Task: estimate the HSE result for a Zn dopant on a Ga site paired with a Zn dopant on a Ga site in GaN (charge 0, spin 1, about Cs symmetry, nucleus: Ga with 4 N at 1.93 to 1.95 Å, 1.93 Å from the atom with the most spin) (remark: probably depends on the cell's size; the isotropic part lacks core polarization).
Answer: isotropic ⁶⁹Ga hyperfine coupling a -55.1 MHz and axial ⁶⁹Ga hyperfine coupling b (A∥ = a + 2b) -0.62 MHz

Task: estimate the r²SCAN on HSE06 geometries result for a S dopant on an O site paired with a Mg dopant on a Ga site in monoclinic Ga2O3 (charge 0, spin 1/2, on the O site with 3 Ga at a mean 1.91 Å and the Ga site with 6 O at a mean 2.00 Å, about C1 symmetry, nucleus: Ga with 4 O at 1.82 to 1.88 Å, 2.89 Å from the atom with the most spin) (remark: this charge is never the stable one; the isotropic part lacks core polarization; in a test radical the isotropic part was over 25% off the all-electron value).
Answer: isotropic ⁶⁹Ga hyperfine coupling a -38.6 MHz and axial ⁶⁹Ga hyperfine coupling b (A∥ = a + 2b) -1.05 MHz